At the HSE06 ΔSCF on r2SCAN geometries level, the Al-Y pair (Al<sub>Ti</sub>–Y<sub>Ti</sub>) in anatase TiO<sub>2</sub> (charge 0, atom: O with 1 O at 1.50 Å, 1 Al at 1.90 Å, 1 Ti at 2.13 Å and 1 Y at 2.28 Å, 1.9 Å from the defect) (remark: such values missed their lab check) shows an O 1s core-level shift (CLS) referenced to the ideal bulk crystal of 2.94 eV.
At the transition-state theory on rev-vdW-DF2//r2SCAN+rVV10 level, the reaction N-H* + SiBr4 → N-SiBr3* + HBr (first ligand exchange) on β-Si<sub>3</sub>N<sub>4</sub>(0001) functionalized with 6.0 NH<sub>2</sub> and 6.0 NH per square nanometer (in-plane supercell area of 1.50 nm²) (remark: r2SCAN+rVV10 missed its lab check on barriers) shows a log10 of the first-order rate constant in s⁻¹ for barrier crossing from the adsorbed state at 300 °C of 9.0 and a log10 of the first-order rate constant in s⁻¹ for barrier crossing from the adsorbed state at 400 °C of 9.4.
At the rev-vdW-DF2 level, the sublimation 1/2 Hf2(C7H17N2O)2(OEt)6(s) → HfC13H32N2O4(g) (C7H17N2O has SMILES CN(C)CC([O-])CN(C)C) (hypothetical molecular crystal built by substitution in the Ti analogue's structure, P-1, 2 f.u. in the primitive cell, crystallographic disorder replaced by an ordered arrangement) (remark: this method missed its lab check on differences between like compounds; this functional's sublimation energies depend on the pseudopotentials) shows an electronic sublimation energy (no vibrational corrections) of 180.5 kJ mol⁻¹ and a Δ<sub>sub</sub>H at 298 K (approximated by static Δ<sub>sub</sub>E − 2RT) of 175.5 kJ mol⁻¹.
At the G0W0@ωB97X-D3(BJ)//ωB97X-D3(BJ) level, gaseous MgCp(NEt2) (name: (cyclopentadienyl)(diethylamido)magnesium) (remark: not checked against measurements) shows an electron binding energy of occupied level 8, numbered downward from the highest with degenerate levels taken together of 13.1 eV, an electron binding energy of occupied level 9, numbered downward from the highest with degenerate levels taken together of 13.7 eV, an electron binding energy of occupied level 10, numbered downward from the highest with degenerate levels taken together of 13.8 eV, an electron binding energy of occupied level 11, numbered downward from the highest with degenerate levels taken together of 14.1 eV, an electron binding energy of occupied level 12, numbered downward from the highest with degenerate levels taken together of 15.0 eV and an electron binding energy of occupied level 13, numbered downward from the highest with degenerate levels taken together of 15.5 eV.
At the r2SCAN+rVV10 level, the reaction Nb-O + CH3OH → Nb-OCH3 + H-O of one molecule with one Nb-O bond in Nb<sub>2</sub>O<sub>5</sub> in non-crystalline form (scission of a representative 1.83 Å bond, with 5 O around the attacked niobium and 2 Nb subtending 136° at the leaving oxygen) (remark: a learned potential made the glass; other bonds change too; the attacked bond doesn't fully break; includes a lasting rearrangement of the glass; the search may have missed a lower form) shows a zero-point energy (ZPE) contribution to the transition state energy, referenced to the isolated molecule and the empty glass of -0.05 eV and a ZPE-corrected minus uncorrected reaction energy (both measured from the free gas and the empty glass) of 0.07 eV.
According to r²SCAN, an In atom (bonded to 5 O; 3.84 Å from the defect) at interstitial H (charge -1; as H on metal; nearest metals Ga at 1.5 Å, Ga at 2.4 Å, Ga at 2.8 Å, Ga at 3.1 Å and Ga at 3.3 Å) in a-InGaZnO (In:Ga:Zn = 2:3:1) (remark: such values missed their lab check, which had only other elements; a learned potential made the glass; usually not the lowest form at this charge; includes a lasting rearrangement of the glass) has a C_Q (e²qQ/h) of ¹¹⁵In of 235 MHz and an electric field gradient asymmetry parameter of 0.58.
According to ωB97M-V with measured sublimation enthalpies, the overall deposition reaction W(CH<sub>3</sub>)<sub>6</sub>(g) + 3/4 (CH<sub>3</sub>)<sub>3</sub>CNH<sub>2</sub>(g) → W(s) + 3 CH<sub>3</sub>CH<sub>2</sub>CH<sub>3</sub>(g) + 3/4 NH<sub>3</sub>(g) (remark: this method missed its lab check) has a ΔH(298 K) of reaction of -5.63 eV.
According to r²SCAN, an O atom (bonded to 3 Ga at 1.86 to 1.93 Å) (the highest in coupling of 3 such) in amorphous Ga2O3 (defect-free, quenched sample 5) (remark: such values missed their lab check; a learned potential made the glass) has a ¹⁷O quadrupole coupling constant (C_Q) of 6.65 MHz and an electric field gradient asymmetry parameter of 0.39.
At the binary-encounter-Bethe (BEB) theory on G0W0 levels//ωB97X-D3(BJ) level, gaseous LuBr3 (name: lutetium tribromide) (remark: not checked against measurements) shows a total ionisation cross section σ<sub>ion</sub> for 12 eV electrons of 0.694 Å², a total ionisation cross section σ<sub>ion</sub> for 15 eV electrons of 3.79 Å², a total ionisation cross section σ<sub>ion</sub> for 20 eV electrons of 7.98 Å², a total ionisation cross section σ<sub>ion</sub> for 30 eV electrons of 12.9 Å², a total ionisation cross section σ<sub>ion</sub> for 50 eV electrons of 16.3 Å² and a total ionisation cross section σ<sub>ion</sub> for 70 eV electrons of 16.6 Å².
According to rev-vdW-DF2, an ordered monolayer of the sulfonic acid C18H38O3S (R-SO3H → RSO3* + H*, R = octadecyl, H* on a surface anion) on uncoated rutile-phase GeO<sub>2</sub>(110) (grafting density 2.8 molecules/nm², 1 per simulation cell) (remark: this kind of calculation missed its lab check; sensitive to the slab's thickness; such tilts were far too large) has a cant angle of the chains from the surface normal of 59 deg.
At the HISS + one-dimensional multiphonon theory with HSE06 coupling level, a Pt substitutional on Mg (Pt<sub>Mg</sub>) in Mg1 O1 (net spin moment: 1 μB for charge +1, 2 μB for charge 0) (remark: a lower electronic state was found; the carrier changes its orbital on the way; other routes probably dominate; such values missed their lab check badly, and real capture can be far faster) shows an electron capture cross section by direct multiphonon emission at 300 K for the defect in charge state +1 of 1.5e-21 cm².
At the HSE06 on r2SCAN geometries level, an O atom (bonded to 1 In, 1 Ga and 1 Zn; to 2 In, 1 Ga and 1 Zn without the defect; 3.29 Å from the defect) at an O vacancy (charge 0; the missing O was bonded to 2 In and 1 Zn; nearest metals In at 1.9 Å, Zn at 2.3 Å, Zn at 2.6 Å, In at 2.7 Å and Zn at 3.2 Å) in amorphous In-Ga-Zn oxide (In:Ga:Zn = 2:1:2) (remark: such values missed their lab check; a learned potential made the glass; it may ionize in a larger cell) shows a ¹⁷O quadrupole coupling constant (C_Q) of 5.41 MHz.
At the TASK level, an N vacancy near the interface of Al2O3 on Al0.25Ga0.75N(0001) (1.5 Å into the Al0.25Ga0.75N from interface 1, the Ga face, (0001), of Al0.25Ga0.75N against Al2O3) (remark: one site in one model; a metastable level in HSE06; the defect moves or rebonds away from this site; includes a wider rearrangement of the stack; an unsure charge correction; the same calculation in HSE06 missed its lab check) shows a defect transition level (+3/+2) above E<sub>V</sub> of Al<sub>0.25</sub>Ga<sub>0.75</sub>N of 2.81 eV and a defect transition level (+2/+1) above E<sub>V</sub> of Al<sub>0.25</sub>Ga<sub>0.75</sub>N of 1.06 eV.
According to r²SCAN, an O atom (bonded to 2 In and 1 Ga; 3.26 Å from the defect) at an O vacancy holding one H (charge -1; as H on metal; the missing O was bonded to 1 In and 2 Zn; nearest metals Zn at 1.8 Å, Zn at 2.0 Å, In at 2.1 Å, In at 3.3 Å and Ga at 3.4 Å) in amorphous In-Ga-Zn oxide (In:Ga:Zn = 3:1:2) (remark: such values missed their lab check; a learned potential made the glass; it may ionize in a larger cell; metals trap two of the electrons, and in HSE06 such forms are almost never as stable as charge +1) has a ¹⁷O quadrupole coupling constant (C_Q) of 4.83 MHz and an electric field gradient asymmetry parameter of 0.18.
At the r2SCAN on rescaled PBEsol geometries level, a free-standing (111) nanofilm (thickness 2.2 nm) of Ni (#225) (conduction along [10-1] at 300 K, 11 atomic planes thick) (remark: not checked against measurements) shows a ballistic conductance normalised to width of 43.4 G₀/nm, a ballistic conductance per unit area of 1.52 ×10¹⁵ S/m², a (G<sub>bal</sub>/A)/(G<sub>bal</sub>/A)_bulk of 0.896, a fraction of bulk conductivity at the same constant scattering time of 0.894 and a majority-spin fraction of the ballistic conductance of 37 %.
According to DD-PBE0 on HSE06 geometries, the C-Sc pair (C<sub>O</sub>–Sc<sub>Zr</sub>) in monoclinic ZrO<sub>2</sub> (#14) (charge +1, spin 1, on the O site with 3 Zr at a mean 2.09 Å, about C1 symmetry, nucleus: Sc with 6 O at 2.03 to 2.22 Å and 1 C at 2.37 Å, part of the defect, 2.37 Å from the atom with the most spin) has a site spin magnetisation (Voronoi-cell integration) of 0.079 electrons.
At the BEEF-vdW on rev-vdW-DF2 geometries level, an ordered monolayer of the sulfonic acid C8H18O3S (R-SO3H → RSO3* + H*, R = octyl, H* on a surface anion) on clean RuO<sub>2</sub>(110) surface (remark: not checked against measurements; r2SCAN+rVV10's magnetism here may be an artefact; a small difference, which magnifies errors; at one density or more, not every molecule is bonded to the surface; at one density or more, protons moved, so the layer isn't quite the equation's product; at one density or more, without spin, though the layer may be magnetic) shows a differential reaction energy per molecule from 3.40 to 5.10 molecules/nm² (negative = favorable) of -0.9 eV.
At the r²SCAN level, InSb (F-43m) (in shear on (111) along [-1-12], other stresses relaxed) shows an interatomic distance of the most elongated In-Sb neighbor pair at 17.5% applied shear strain of 2.881 Å, an interatomic distance of the most elongated In-Sb neighbor pair at 21% applied shear strain of 2.902 Å, an interatomic distance of the most elongated In-Sb neighbor pair at 24.5% applied shear strain of 2.927 Å, an interatomic distance of the most elongated In-Sb neighbor pair at 28% applied shear strain of 2.958 Å, an interatomic distance of the most elongated In-Sb neighbor pair at 31.5% applied shear strain of 2.994 Å and an interatomic distance of the most elongated In-Sb neighbor pair at 35% applied shear strain of 3.024 Å.
According to r²SCAN, the Zn-vacancy pair (Zn<sub>Ga</sub>–V<sub>P</sub>) in Ga1 P1 (charge 0, atom: Zn with 3 P at 2.29 Å, part of the defect) (remark: the vacancy's electrons may be shared out unevenly) has a Zn Bader charge q (ground state) of 0.60 e.
According to r²SCAN, an In atom (bonded to 6 O; 2.58 Å from the defect) at interstitial H (charge -1; as a hydroxyl; nearest metals Zn at 2.4 Å, In at 2.6 Å, In at 2.9 Å, In at 3.0 Å and In at 3.0 Å) in amorphous In-Zn-O with In:Zn = 5:1 (remark: not checked against measurements; a learned potential made the glass; the structure isn't a minimum in HSE06; it may ionize in a larger cell; metals trap two of the electrons, and in HSE06 such forms are almost never as stable as charge +1; includes a lasting rearrangement of the glass; without the cell's charged background, about 0.2 eV higher per unit of positive charge; with the core hole its sign may differ) has an In 1s binding energy shift in the initial-state approximation, relative to the In mean in the pristine film of -0.65 eV and an initial-state chemical shift of the In 1s XPS binding energy from the same atom's defect-free value of 0.03 eV.
At the r²SCAN level, interstitial W in HfSiO4 (I41/amd) (remark: this charge state isn't settled) shows a Bader charge on W for defect charge state q = +4 of 2.33 e.
At the ωB97M-V//ωB97X-D3(BJ) level, the gas-phase conversion of SiCl(OH)<sub>3</sub> to Si(OH)<sub>4</sub> via protonolysis by H<sub>2</sub>O with release of HCl shows an enthalpy change of the reaction at 298 K of -15.8 kJ mol⁻¹, a Gibbs free energy of reaction at 100 °C and 1 bar of -10.1 kJ mol⁻¹, a Gibbs free energy of reaction at 200 °C and 1 bar of -8.9 kJ mol⁻¹, a Gibbs free energy of reaction at 300 °C and 1 bar of -7.7 kJ mol⁻¹ and a Gibbs free energy of reaction at 400 °C and 1 bar of -6.7 kJ mol⁻¹.
According to DD-PBE0 on HSE06 geometries, the Ca-Nb pair (Ca<sub>Hf</sub>–Nb<sub>Hf</sub>) in monoclinic HfO<sub>2</sub> (charge -2, spin 1/2, about C1 symmetry, nucleus: Nb with 7 O at 1.95 to 2.27 Å, part of the defect and with the most spin) (remark: transition-metal guests' couplings missed their lab check; much of the isotropic part may be the PAW potential's error; the PAW potential put a test molecule's isotropic part far off; the orbital term is left out, and may be large) has a ⁹³Nb isotropic hyperfine coupling constant of -250 MHz.
According to r²SCAN, brittle cleavage parallel to the (100) crystallographic plane of N1 Sc1 (#225) (scandium and nitrogen in the top layer of each fracture surface, split between planes spaced 2.25 Å apart) has a cleavage stress σ at an opening of 0.15 Å (unrelaxed) of 14.8 GPa, a cleavage stress σ at an opening of 0.3 Å (unrelaxed) of 20.8 GPa, a cleavage stress σ at an opening of 0.45 Å (unrelaxed) of 22.0 GPa, a cleavage stress σ at an opening of 0.6 Å (unrelaxed) of 20.8 GPa, a cleavage stress σ at an opening of 0.8 Å (unrelaxed) of 17.6 GPa and a cleavage stress σ at an opening of 1.05 Å (unrelaxed) of 13.4 GPa.